DFT results

[r²SCAN ΔSCF on r²SCAN+rVV10 geometries] surface-hydroxylated m-HfO2(-111) (2.3 OH_t and 2.3 OH_br per nm²), Ti atom (in Cl3Ti; bonded to 3 Cl, and to 2 O of the surface) of the adsorbed product of the step O-H* + TiCl4 → O-TiCl3* + HCl, surface concentration Γ = 0.76 nm⁻² (remark: not checked against measurements; the product may have lower forms; less sure for a transition metal in a compound): initial-state part of BE(Ti 2p3/2) − BE(2p3/2 of Ti bonded to 4 Cl in TiCl4 gas) = -1.11 eV